DFT results

PBEsol predicts that a neutral O-site vacancy (site 8 of 10) in triclinic TaNbV₂O₁₀ (P1) (28-atom simulation cell) (remark: doubtful: it relaxed to a cell whose proportions differ from the given one's by over 8%) has a total magnetic moment per cell of 2 μB and a largest atomic spin magnetic moment of 0.692 μB. r2SCAN+D3(BJ)-ATM gives a neutral Sb-site vacancy in a sheet of SbAsO₃ (30-atom simulation cell) a total magnetic moment per cell of 1 μB and a largest atomic spin magnetic moment of 0.234 μB.